DFT results

r²SCAN gives tetragonal perovskite barium titanium oxide (+1% isotropic strain within the (100) plane) an energy relative to the unstrained structure of 1.766 meV/atom and a mean in-plane stress σ∥ (positive = tensile) of 2.106 GPa.
GGA-PBE predicts that B1 Ga1 In2 N4 [Cm] has a computed smallest direct gap of 0.361 eV.